First-principles data

Within HSE06@PBE, the (110) surface plane of BC2N (P2221, #17) (10.2 Å thin film) is found to have an electron affinity of 4.76 eV.

Within HSE06+D3(BJ), an isolated sheet of ordered BiSbSe1.5Te1.5 (Pm, #6) (1-layer-thick film) (remark: doubtful) is found to have an electron affinity of 4.64 eV.

Within SCAN, ordered Cs0.25K0.75HgSb (P2/m, #10) (remark: doubtful: it includes the strain energy of another functional's geometry) is found to have a formation enthalpy of -0.48 eV per atom.

The (010) surface of cerussite (PbCO3) (Pnma) (10.5 Å film) was studied in SCAN (remark: doubtful: it includes the strain energy of another functional's geometry), where its E_surf equals 0.41 J/m².

SbVSe4 (P2/m, #10) was studied in PBE+D3(BJ) (remark: doubtful: the cell's symmetry or starting geometry may have kept it from a lower structure), where its density of states N(E) averaged over approximately EF ± 0.2 eV equals 0.590 states/eV per atom, its degree of spin polarisation around EF equals 43.77 % and its maximum atom-resolved spin moment equals 0.786 μB.

Within PBEsol, Cd3Zn3Se3Te2S (Cm, #8) is found to have a volumetric mass density of 5.576 g/cm³, a mean nearest-neighbour (NN) spacing of 2.484 Å, an a of 7.263 Å, a b of 12.60 Å, a c-axis length of 7.292 Å and an interaxial angle β in the conventional cell of 109.3 deg.

Within PBEsol, the (010) surface plane of IrBi2 (P21/c, #14) (13.6 Å thin film) is found to have an E_surf of 0.93 J/m².

A neutral Pd antisite on the Se site (Pd_Se) in orthorhombic palladium diselenide (Pbca, #61) (supercell size: 24 atoms) was studied in r²SCAN (remark: doubtful: the average over energy may be far from the value at the Fermi level itself, and can even change the other way), where its density of states N(E) averaged over approximately EF ± 0.4 eV equals 0.596 states/eV per atom.

Within LDA, a neutral Zr vacancy (V_Zr) (site 3 of 3) in Zr3CN2 (P-3m1, #164) (supercell size: 36 atoms) is found to have a density of states N(E) averaged over approximately EF ± 0.4 eV of 0.243 states/eV per atom.

The (11-20) surface plane of InAl2Sb3 (P3m1, #156) (9.0 Å thin film) was studied in PBE0@PBE, where its ionization potential equals 5.44 eV.

The (100) surface plane of TaNiAl2 (I-4m2, #119) (7.5 Å thin film) was studied in WC, where its density of states N(E) averaged over approximately EF ± 0.2 eV equals 0.781 states/eV per atom.

Within r²SCAN, the (100) surface plane of tantalum pentoxide (Ta2O5) (Cmmm, #65) (5.8 Å thin film) is found to have an E_surf of 0.81 J/m².

Within MACE-MPA-0+D3(BJ) (machine-learned potential), In4TeSe2S (Pm) is found to have a bulk elastic modulus of 23 GPa.

strontium carbide-I was studied in PBE, where its formation enthalpy equals -0.06 eV per atom. In the lab, it shows a formation enthalpy of -0.259 eV/atom (tetragonal, 298.15 K).

TaNbC2 (P-6m2) was studied in PBEsol, where its a equals 3.680 Å, its c-axis length equals 4.389 Å, its volumetric mass density equals 9.612 g/cm³, its mean nearest-neighbour (NN) spacing equals 2.124 Å and its shortest interatomic contact equals 2.124 Å.

The (001) surface of TiW2 (Fmmm) (6.7 Å film) was studied in PBEsol, where its mean nearest-neighbour (NN) spacing equals 2.678 Å, its slab thickness d between the centres of the outermost atoms equals 4.340 Å and its shortest interatomic contact equals 2.678 Å.

The (100) surface plane of orthorhombic lithium thiogallate (9.8 Å thin film) was studied in PBEsol, where its E_surf equals 0.55 J/m².

Within HSE06@PBE, N substituting for O (N_O) in calcite-type indium borate (dopant: N, 4.17%) is found to have a calculated largest gap near EF of 3.112 eV, a calculated energy of the lowest unoccupied state relative to the highest occupied state of 3.112 eV, a total magnetic moment per cell of 1 μB and a maximum atom-resolved spin moment of 0.293 μB. As measured, undoped InBO3 (calcite type, R-3c) has a band gap of 5.3 eV (powder).

Within PBE, the (010) surface of Ga2Al3P3As2 (Cm) (3.9 Å film) is found to have an ionization potential of 5.56 eV.

Within HSE03, the (11-20) surface plane of ordered AlP0.6As0.4 (R3m, #160) (7.9 Å thin film) is found to have an electron affinity of 4.14 eV.

A sheet of BiSc3SeTe5 (Cm) (1 layer) was studied in PBE+D3(BJ), where its mean nearest-neighbour (NN) spacing equals 2.815 Å, its thickness t measured between outermost atomic centres equals 7.571 Å, its a equals 3.929 Å and its b equals 14.54 Å.

Within PBE, ordered Zr0.5Ti0.5WSi2 (Pmm2, #25) is found to have a density of states N(E) averaged over approximately EF ± 0.4 eV of 0.515 states/eV per atom.

A sheet of GeSb2Se2Te2 (R3m) (1 layer) was studied in rev-vdW-DF2, where its calculated VBM–CBM gap equals 0.66 eV.

Within WC, Al substituting for Sn (Al_Sn) (next to 5 S and 1 Se) in ordered SnS1.5Se0.5 (Ima2, #46) (substituted fraction x = 1/8) is found to have a calculated largest gap near EF of 0.487 eV and a calculated energy of the lowest unoccupied state relative to the highest occupied state of 0.000 eV.

Sc3BTl (Pm-3m, #221) was studied in PBEsol, where its a equals 4.635 Å, its volumetric mass density equals 5.838 g/cm³, its mean nearest-neighbour (NN) spacing equals 2.509 Å and its average distance d_avg from Tl to the 12 nearest atoms equals 3.277 Å. Experiment gives it a = 4.52 Å (antiperovskite).

The (11-20) surface plane of CdMnSe2 (R3m, #160) (4.3 Å thin film) was studied in PBE, where its mean nearest-neighbour (NN) spacing equals 2.509 Å, its slab thickness d between the centres of the outermost atoms equals 2.671 Å and its shortest interatomic contact equals 2.473 Å.

Within PBE, Zr substituting for Hf (Zr_Hf) in HfTi2O6 (C2, #5) (substituted fraction x = 1/4) is found to have a calculated largest gap near EF of 3.685 eV and a calculated energy of the lowest unoccupied state relative to the highest occupied state of 3.685 eV.

Within PBEsol, As substituting for O (As_O) in rutile-type ruthenium dioxide (substituted fraction x = 1/16) is found to have an a of 4.590 Å, a c-axis length of 3.092 Å, a ⟨d⟩ from the doped site to its 3 NNs of 2.245 Å and a change in cell volume per atom of 5.424 %.

The (11-20) surface of TaNbN2 (P-6m2) (4.4 Å film) was studied in LDA (remark: doubtful: it includes the strain energy of another functional's geometry), where its E_surf equals 3.18 J/m².

Within PBE, the (10-11) surface plane of corundum (alumina) (7.9 Å thin film) is found to have an E_surf of 1.96 J/m². In experiments on Al2O3 (R-3c), the mean surface energy is 1 J/m² (from equilibrium with liquid nickel, sessile drop).

A neutral Si-on-C antisite (site 2 of 2) in GeSiC2 (R3m) (28-atom cell, from the pure elements) was studied in LDA (remark: doubtful: it includes the strain energy of another functional's geometry), where its formation enthalpy equals 0.45 eV.

A (010)-oriented film of zirconium monosilicide (ZrSi) (thickness t ≈ 8 Å) was studied in rSCAN, where its work function Φ equals 3.62 eV.